Calculated properties

Calculations on the Te–vacancy complex (Te_As–V_In) in CuAu-I ordered In₀.₅Ga₀.₅As (ordered alloy, ground-state structure in each charge state) with r²SCAN (remark: not checked against measurements) yield a ΔV_rel (q = -2, E_F = E_V) of -15.4 Å3, a charge-state -2 relaxation volume, Fermi level pinned to the conduction band edge of -46.2 Å3, a dΔE_f/dε for (001) in-plane biaxial strain (positive in tension), q = -2, ε_F = 0 at the VBM of 151 meV/%, a formation energy change per unit tensile strain under uniaxial stress along [100] (tetragonal axes), lowest value over orientations, q = -2, E_F at the valence band maximum of 68 meV/% and a max. dE_f/dε over orientations (uniaxial stress ∥ [100], tetragonal cell, tensile ε > 0, q = -2, E_F = E_VBM) of 81 meV/%.
With DD-r2SCAN, we obtain for the Ge–Y complex (Ge_Zr–Y_Zr) in m-ZrO₂ (charge-state-specific ground-state geometry) (remark: the pair may not be bound; not checked against measurements) a ΔV_rel (q = -3, E_F = E_V) of 19.7 Å3, a charge-state -3 relaxation volume, Fermi level pinned to the conduction band edge of 18.8 Å3, a dΔE_f/dε for (001) in-plane biaxial strain (positive in tension), q = -3, ε_F = 0 at the VBM of -337 meV/% and a strain derivative of the defect formation energy under uniaxial tension along [100], charge state -3, Fermi level at the VBM of -226 meV/%.
With r²SCAN, we obtain for Al on Si's site next to S on Si's site in diamond cubic Si [Fd-3m] (in its lowest form at each charge) a V_rel (q = 0) of 4.4 Å3, a lower bound over defect orientations of the formation energy change per unit tensile biaxial strain in the (001) plane, defect charge 0 of -44 meV/%, a max. slope of formation energy vs. (001) biaxial tensile strain across orientational variants of the defect, charge 0 of -13 meV/%, a rate of change of the formation energy with uniaxial-stress tensile strain along [110], q = 0, lowest value over orientations of -54 meV/% and a highest slope of formation energy vs. tensile strain among defect orientations, uniaxial stress along [110], charge 0 of 13 meV/%.
Calculations on the Mg–Sc complex (Mg_Hf–Sc_Hf) in monoclinic HfO₂ (charge-state-specific ground-state geometry) with HSE (remark: not checked against measurements) yield a ΔV_rel (q = -1, E_F = E_V) of -0.6 Å3, a charge-state -1 relaxation volume, Fermi level pinned to the conduction band edge of -0.7 Å3, a dΔE_f/dε for (001) in-plane biaxial strain (positive in tension), q = -1, ε_F = 0 at the VBM of -18 meV/% and a strain derivative of the defect formation energy under uniaxial tension along [100], charge state -1, Fermi level at the VBM of -64 meV/%.
With DD-r2SCAN, we obtain for the Be–Si complex (Be_C–Si_C) in diamond (C) (charge-state-specific ground-state geometry) a ΔV_rel (q = -1, E_F = E_V) of 11.4 Å3, a charge-state -1 relaxation volume, Fermi level pinned to the conduction band edge of 10.5 Å3, a dΔE_f/dε for (001) in-plane biaxial strain (positive in tension), q = -1, ε_F = 0 at the VBM of -594 meV/%, a rate of change of the formation energy with uniaxial-stress tensile strain along [110], q = -1, Fermi energy at the valence band edge, lowest value over orientations of -363 meV/% and a formation energy change per unit tensile strain under [110] uniaxial stress, highest value over orientations, q = -1, E_F at the valence band maximum of -225 meV/%.
With HSE, we obtain for the Mn–vacancy complex (Mn_Ga–V_N) in GaN (charge-state-specific ground-state geometry) (remark: not checked against measurements) a ΔV_rel (q = +1, E_F = E_V) of -0.7 Å3, a charge-state +1 relaxation volume, Fermi level pinned to the conduction band edge of 5.4 Å3, a dΔE_f/dε for (001) in-plane biaxial strain (positive in tension), q = +1, ε_F = 0 at the VBM of -85 meV/%, a rate of change of the formation energy with uniaxial-stress tensile strain along [100], q = +1, Fermi energy at the valence band edge, lowest value over orientations of -36 meV/% and a formation energy change per unit tensile strain under [100] uniaxial stress, highest value over orientations, q = +1, E_F at the valence band maximum of -25 meV/%.
With r²SCAN, we obtain for the La–O complex (La_Al–Oᵢ) in sapphire (Al₂O₃) (charge-state-specific ground-state geometry) (remark: not checked against measurements) a V_rel (q = 0) of 27.0 Å3, a dE_f/dε for biaxial strain in the (001) plane, tension positive, q = 0 of -881 meV/%, a rate of change of the formation energy with uniaxial-stress tensile strain along [100], q = 0, lowest value over orientations of -360 meV/% and a highest slope of formation energy vs. tensile strain among defect orientations, uniaxial stress along [100], charge 0 of -259 meV/%.
Calculations on interstitial S in wurtzite ZnO [P63mc] (in the lowest form on its migration path) with GGA-PBEsol (remark: a rival form or path lies close; not checked against measurements) yield a ΔV_rel (q = +2, E_F = E_V) of 28.2 Å3 and a charge-state +2 relaxation volume, Fermi level pinned to the conduction band edge of 31.3 Å3.
With DD-r2SCAN, we obtain for substitutional vanadium on the Si site adjacent to the Si vacancy in 4H-SiC (charge-state-specific ground-state geometry) (remark: the spin is unsure; not checked against measurements) a ΔV_rel (q = -3, E_F = E_V) of 7.4 Å3, a charge-state -3 relaxation volume, Fermi level pinned to the conduction band edge of 5.9 Å3, a dΔE_f/dε for (001) in-plane biaxial strain (positive in tension), q = -3, ε_F = 0 at the VBM of -184 meV/%, a rate of change of the formation energy with uniaxial-stress tensile strain along [100], q = -3, Fermi energy at the valence band edge, lowest value over orientations of -101 meV/% and a formation energy change per unit tensile strain under [100] uniaxial stress, highest value over orientations, q = -3, E_F at the valence band maximum of -56 meV/%.
With GGA-PBEsol, we obtain for the Na–vacancy complex (Na_Ca–V_Ca) in alpha-CaF₂ (in the lowest-energy configuration along its migration path) (remark: the pair may not be bound; not checked against measurements) a ΔV_rel (q = -3, E_F = E_V) of 25.1 Å3 and a charge-state -3 relaxation volume, Fermi level pinned to the conduction band edge of -7.3 Å3.
Calculations on an interstitial Ti atom in rutile GeO₂ [#136] (in the lowest-energy configuration along its migration path) with GGA-PBEsol (remark: not checked against measurements) yield a ΔV_rel (q = +2, E_F = E_V) of 27.0 Å3 and a charge-state +2 relaxation volume, Fermi level pinned to the conduction band edge of 43.5 Å3.
Calculations on the C–vacancy complex (C_P–V_P) in InP (charge-state-specific ground-state geometry) with r²SCAN yield a V_rel (q = 0) of -30.9 Å3, a lower bound over defect orientations of the formation energy change per unit tensile biaxial strain in the (001) plane, defect charge 0 of 85 meV/%, a max. slope of formation energy vs. (001) biaxial tensile strain across orientational variants of the defect, charge 0 of 161 meV/%, a rate of change of the formation energy with uniaxial-stress tensile strain along [110], q = 0, lowest value over orientations of 26 meV/% and a highest slope of formation energy vs. tensile strain among defect orientations, uniaxial stress along [110], charge 0 of 120 meV/%.
Calculations on Ge on Y's site next to Si on Y's site in cubic Y2O3 [Ia-3] (in its lowest form at each charge) with DD-r2SCAN (remark: not checked against measurements) yield a ΔV_rel (q = +2, E_F = E_V) of -23.7 Å3, a charge-state +2 relaxation volume, Fermi level pinned to the conduction band edge of -14.3 Å3, a minimum dE_f/dε over defect orientations for biaxial tensile strain in the (001) plane, q = +2, E_F at the VBM of 114 meV/%, a (dE_f/dε_∥)_max over orientations, (001) biaxial strain, tension positive, q = +2, E_F = E_VBM of 322 meV/%, a rate of change of the formation energy with uniaxial-stress tensile strain along [110], q = +2, Fermi energy at the valence band edge, lowest value over orientations of -13 meV/% and a formation energy change per unit tensile strain under [110] uniaxial stress, highest value over orientations, q = +2, E_F at the valence band maximum of 147 meV/%.
Calculations on the As–Ga complex (As_Si–Ga_Si) in low quartz (SiO₂) (charge-state-specific ground-state geometry) with HSEsol (remark: not checked against measurements) yield a ΔV_rel (q = +1, E_F = E_V) of 0.3 Å3 and a charge-state +1 relaxation volume, Fermi level pinned to the conduction band edge of 17.0 Å3.
Calculations on interstitial N in anatase TiO2 [I41/amd] (in the lowest form on its migration path) with HSE (remark: not checked against measurements) yield a ΔV_rel (q = -1, E_F = E_V) of 3.7 Å3 and a charge-state -1 relaxation volume, Fermi level pinned to the conduction band edge of 3.9 Å3.
Calculations on Cl migration by the interstitial mechanism in WN [Pm-3m] (at rest Cl takes a site of N and pushes that atom out, at the highest saddle for diffusion in three dimensions, Cl next to 3 N and 2 W) with r²SCAN (remark: rough, from a coarse k-mesh) yield a V_rel of 9.5 Å3.